Calculated properties

## W$_2$Mo$_2$S$_3$Se$_5$ in P3m1, vanadium-on-Mo substitution (next to 6 Se), 1 in every 6 substituted
PBE+D3(BJ) results
remark: doubtful: the moment doesn't fit the electron count, so bands are partly filled on this k-mesh
net spin magnetisation per cell: 0.597 Bohr magnetons
maximum site-projected spin moment: 0.243 Bohr magnetons